MACE-MPA-0+D3(BJ) (machine-learned potential) predicts that Ba3TiSe5 (barium titanium selenide) (I4/mcm) (lattice fixed to that of Ba3SiSe5) (remark: without LO-TO splitting) has a highest-frequency Γ mode without LO–TO splitting of 361 1/cm.
PET-MAD-S 1.6+D3(BJ) (machine-learned potential) gives KLiSe (potassium lithium selenide) (P-6m2) (remark: without LO-TO splitting) a highest-frequency Γ mode without LO–TO splitting of 379 1/cm.